* Cs2Re2S5 (R-3c): r2SCAN+rVV10 net moment 0.00 μB/atom
* Ce3CoC4 (P-1): r²SCAN (remark: the magnetic order is undecided) net moment 0.00 μB/atom
* 2H-SnS2 (P-3m1): vdW-DF3-opt2 net moment 0.00 μB/atom
* AgHgS (C2/m): HSE06 net moment 0.00 μB/atom
* Zr3SnO8 (P2): GGA-PBEsol net moment 0.00 μB/atom
* ordered In0.25Ga0.75Se (P63mc): r2SCAN+rVV10 net moment 0.00 μB/atom
* Sc2Ga3 (Fdd2): r²SCAN net moment 0.00 μB/atom
* ZnWO4 (P2/c): r²SCAN net moment 0.00 μB/atom
* Na2CdSnS4 (I-4): r²SCAN net moment 0.00 μB/atom
* Zr2Ir (I4/mcm): r²SCAN net moment 0.00 μB/atom
* Mg7In5 (C2/m): r²SCAN net moment 0.00 μB/atom
* Cu2SnSeS2 (Cc): HSE06 net moment 0.00 μB/atom